Computed values

According to HSE, Zn(Ni) in Ga8Ni4Ca (space group C2/m, No. 12) (1 in 8) has a density of states N(E) averaged over approximately EF ± 0.4 eV of 0.256 states/eV per atom. According to r²SCAN, Pt(Ir) (site 1 of 2) in Co3Ir3W2 (space group Amm2, No. 38) (1 in 12) has a density of states N(E) averaged over approximately EF ± 0.4 eV of 0.547 states/eV per atom, a DOS spin polarization near EF of 9.77 %, a net spin magnetic moment per cell of 12.6 μB and a maximum spin magnetic moment on a single atom of 1.449 μB. According to PBEsol+SOC, Pb(Ga) in GaCr2C MAX phase (25% Pb) has a density of states N(E) averaged over approximately EF ± 0.4 eV of 0.974 states/eV per atom, a net spin magnetic moment per cell of 0.770 μB, a maximum spin magnetic moment on a single atom of 0.405 μB and a maximum absolute local orbital moment of 0.004 μB. According to r2SCAN+rVV10, Zn(Fe) in Ir4Fe (space group C2/m, No. 12) (1 in 6) has a density of states N(E) averaged over approximately EF ± 0.4 eV of 0.758 states/eV per atom, a DOS spin polarization near EF of 1.13 %, a net spin magnetic moment per cell of 3.421 μB and a maximum spin magnetic moment on a single atom of 3.230 μB. According to HSE06+D3(BJ), V(As)^0 in AsP3 (space group R3m, No. 160) (64-atom cell) has a density of states N(E) averaged over approximately EF ± 0.4 eV of 0.140 states/eV per atom. At the HSE level, δ-AuSn (space group P63/mmc) shows a density of states N(E) averaged over approximately EF ± 0.4 eV of 0.288 states/eV per atom. According to OFR2, Zr(Ta) in Mo5Ta4 (space group I4/mmm, No. 139) (1 in 12) has a density of states N(E) averaged over approximately EF ± 0.4 eV of 0.712 states/eV per atom. At the r²SCAN level, V(Hf)^0 in ordered Hf0.5Ti0.5Ir2Zn (space group P4/mmm, No. 123) (32-atom cell) shows a density of states N(E) averaged over approximately EF ± 0.4 eV of 0.306 states/eV per atom. According to BEEF-vdW, V(Ni)^0 (next to 3 Ir and 9 Ni) in Ni5Ir (space group P-62m, No. 189) (36-atom cell) has a density of states N(E) averaged over approximately EF ± 0.4 eV of 1.451 states/eV per atom, a DOS spin polarization near EF of -49.69 %, a net spin magnetic moment per cell of 24.63 μB and a maximum spin magnetic moment on a single atom of 0.854 μB. At the r²SCAN level, Zr(Nb) in Nb2TaV3C6 (space group P-1, No. 2) (1 in 4) shows a density of states N(E) averaged over approximately EF ± 0.4 eV of 0.423 states/eV per atom. At the LDA level, Ni(Cu) in SnCuBa (space group P-6m2, No. 187) (1 in 8) shows a density of states N(E) averaged over approximately EF ± 0.4 eV of 0.775 states/eV per atom. According to GGA-PBEsol, P(Sb) in In2AgAu7Sb2 (space group I4/mmm, No. 139) (1 in 4) has a density of states N(E) averaged over approximately EF ± 0.4 eV of 0.378 states/eV per atom. According to r2SCAN+D3(BJ), ZnSc2La (space group P4/mmm, No. 123) has a density of states N(E) averaged over approximately EF ± 0.4 eV of 1.119 states/eV per atom. According to LAK, IrO2 (space group P4_2/mnm, No. 136) has a density of states N(E) averaged over approximately EF ± 0.4 eV of 0.480 states/eV per atom. At the HSE level, Hg5InCa10 (space group Cm, No. 8) (middle pair) shows a density of states N(E) averaged over approximately EF ± 0.4 eV of 0.700 states/eV per atom. At the rev-vdW-DF2 level, Sr(i)^0 in Ga4IrRu2Sr (space group R-3m, No. 166) (32-atom cell) shows a density of states N(E) averaged over approximately EF ± 0.4 eV of 0.539 states/eV per atom.